Simulation summary

underdense amorphous InGaZnO4 of density 5.24 g/cm³, O atom (bonded to 1 In, 1 Ga and 1 Zn; 3.86 Å from the defect) at interstitial H (charge -1; as a hydroxyl; nearest metals Ga at 2.5 Å, In at 2.6 Å, In at 2.8 Å, In at 2.8 Å and In at 3.1 Å) by LAK on r²SCAN geometries (remark: such values missed their lab check; a learned potential made the glass; metals trap two of the electrons, and in HSE06 such forms are almost never as stable as charge +1; the sign means little, as η is near 1) => ¹⁷O quadrupole coupling C_Q (eQV_zz/h) -4.50 MHz